Simulation summary

When chalcopyrite cadmium silicon arsenide in #122 (temperature: 300, doping: 18) is calculated with a constant relaxation time in r2SCAN, the n-type Seebeck coefficient S at 10¹⁸ cm⁻³ and 300 K (CRTA) is -182 μV K⁻¹ and the thermopower at 300 K for hole doping of 10¹⁸ cm⁻³ within the constant scattering time approximation is 365 μV K⁻¹.